When PbSe$_{2}$O$_{5}$ (space group P2$_{1}$/c) is calculated with r²SCAN+rVV10, the modulus of rigidity is 18 GPa and the elastic modulus is 46 GPa. When Cs4VMo3(SO4)8 (space group P-3) is calculated with r²SCAN+U, the modulus of rigidity is 20 GPa and the elastic modulus is 48 GPa. We ran r²SCAN+rVV10 on Ba$_{2}$SrGe$_{2}$Si$_{2}$Se (space group Ima2) and found that its modulus of rigidity is 24 GPa and its elastic modulus is 60 GPa. When MgInSbTe (space group Pca2$_{1}$) is calculated with r²SCAN+rVV10, the modulus of rigidity is 16 GPa and the elastic modulus is 43 GPa. We ran r²SCAN+rVV10 on BiSc$_{2}$O$_{3}$F$_{3}$ (space group P31m) and found that its modulus of rigidity is 38 GPa and its elastic modulus is 94 GPa. When Sc$_{2}$Te$_{2}$S (space group R$\bar{3}$m) is calculated with r²SCAN, the modulus of rigidity is 18 GPa and the elastic modulus is 44 GPa. When LiSiB$_{6}$ (space group Cmce) is calculated with r²SCAN, the modulus of rigidity is 151 GPa and the elastic modulus is 349 GPa. When Ag$_{2}$In$_{8}$Sb$_{4}$As$_{3}$Te$_{3}$ (space group C2) is calculated with r²SCAN, the modulus of rigidity is 17 GPa and the elastic modulus is 46 GPa. When Bi$_{2}$Sb$_{3}$As$_{3}$O$_{12}$ (space group P$\bar{1}$) is calculated with r²SCAN, the modulus of rigidity is 16 GPa and the elastic modulus is 39 GPa. When Cu$_{2}$InGaTe$_{2}$Se$_{2}$ (space group C2) is calculated with r²SCAN+rVV10, the modulus of rigidity is 25 GPa and the elastic modulus is 66 GPa. When wurtzite AlN (space group P63mc) is calculated with LDA, the modulus of rigidity is 124 GPa and the elastic modulus is 312 GPa. When it is measured, the shear modulus is 126 GPa (ceramic, hot-pressed) and the Young's modulus is 310 GPa (hexagonal). We ran r²SCAN on the yttrium germanide Y$_{2}$Ge$_{5}$ (space group Pmmn) and found that its modulus of rigidity is 54 GPa and its elastic modulus is 133 GPa. When the iron cobalt germanide FeCo$_{5}$Ge$_{2}$ (space group P4/mmm) is calculated with r²SCAN, the modulus of rigidity is 94 GPa and the elastic modulus is 241 GPa. We ran r²SCAN on AgHgCdGaS$_{4}$ (space group Pc) and found that its modulus of rigidity is 18 GPa and its elastic modulus is 49 GPa. When CsTa6Si6N15F (space group No. 174) is calculated with r²SCAN, the modulus of rigidity is 43 GPa and the elastic modulus is 108 GPa. When CuGe2SiSbTe (space group No. 156) is calculated with r²SCAN+rVV10, the modulus of rigidity is 31 GPa and the elastic modulus is 81 GPa.